DFT results

With r2SCAN, we obtain for hafnium at the Σ19 (116)[1$\bar{1}$0] symmetric tilt boundary of body-centered cubic Mo (substituting on the most open Mo site, one solute atom per 0.61 nm²) (remark: this method missed its lab check) an impurity segregation energy with respect to the substitutional position in bulk Mo (negative = attractive) of -1.08 eV.